Mo4SSe6Te (space group #6), point defect V_Mo⁰ (site 3 of 4), relative to the pure elements, supercell of 24 atoms | r²SCAN+SOC (remark: doubtful: it includes the strain energy of another functional's geometry) | formation energy: 4.42 eV
HfTi2SiO8 (space group #3), point defect V_Ti⁰ (site 1 of 2), relative to the pure elements, supercell of 24 atoms | MACE-MPA-0 (machine-learned potential) | formation energy: 13.63 eV
SrCa2Zn2Si2 (space group #166), point defect V_Zn⁰, relative to the pure elements, supercell of 28 atoms | hybrid DFT (HSE06) (remark: doubtful: it includes the strain energy of another functional's geometry) | formation energy: 1.62 eV
Zr3Ta3Al2C4 (space group P3m1), neutral Zr vacancy (site 1 of 3), 36-atom cell, from the pure elements | r²SCAN+SOC | formation energy: 5.09 eV